DFT results

formula  case  method  remark  result
(2×1) reconstruction of clean Si(001)  band of the Si-Si stretch of SiH2 bonded to Si (one mode per cell) at the reacting site after the step Si2H6(g) → Si2H5* + H* (at the two atoms of one dimer (bare Si and bare Ge)), 2.4 nm² supercell  rev-vdW-DF2  not checked against measurements; the product may have lower forms  integrated IR absorption intensity per cell, polarised along the surface normal 1.2 km/mol
a-SiO2 with 4.1 surface OH sites per nm²  band of the bend of OH bonded to Si (mixed with the Si-O stretch of OH bonded to Si; motion of the slab's own bonds; the 4th highest in wavenumber of 4 such; one mode per cell) at the reacting site after the step O-H* + O-MoCl4* → (O)2MoCl3* + HCl (earlier: MoCl5 binds at O-H and loses Cl as HCl), 1.5 nm² supercell  rev-vdW-DF2  not checked against measurements; one small patch, and a learned potential made the glass; the product may have lower forms  integrated IR absorption intensity per cell, polarised along the surface normal 2.9 km/mol
β-Si3N4(0001) with 6.0 NH2 and 6.0 NH per nm²  band of the bend of NH bonded to two Si (the 2nd highest in wavenumber of 4 such; one mode per cell) at the reacting site after the step N-H* + Si(nPr)Cl3 → N-Si(nPr)Cl2* + HCl, 1.5 nm² cell  DFT-PBEsol  not checked against measurements; the product may have lower forms  integrated IR absorption intensity per cell, polarised along the surface normal 0.1 km/mol
hydroxylated α-Al2O3(0001) (15.3 bridging OH/nm²)  band of the O-H stretch of hydrogen-bonded OH bonded to two Al and Mo (the higher in wavenumber of 2 such; one mode per cell) at the reacting site after the step O-H* + MoOCl4 → O-MoOCl3* + HCl, 1.4 nm² supercell  DFT-PBEsol  not checked against measurements; the product may have lower forms; rough, from few k-points  total in-plane IR intensity per cell (both components added) 830 km/mol
AlN(0001) surface with 75% of the surface Al sites terminated by OH and 25% by H2O  band of the torsion of OH bonded to Al (mixed with the torsion of OH2 bonded to Al; one mode per cell), 1.0 nm² supercell  rev-vdW-DF2  not checked against measurements; the slab has an unscreened polarization field  integrated IR absorption intensity per cell, polarised along the surface normal 0.8 km/mol
hydroxylated monoclinic HfO2(-111), with 2.3 terminal OH and 2.3 bridging OH per nm²  band of the symmetric C-H stretch of CH3 bonded to C (one mode per cell) at the reacting site after the step OH* + EtSH → SEt* + H2O, 1.3 nm² cell  rev-vdW-DF2  not checked against measurements; the product may have lower forms  integrated IR absorption intensity per cell, polarised along the surface normal 1.3 km/mol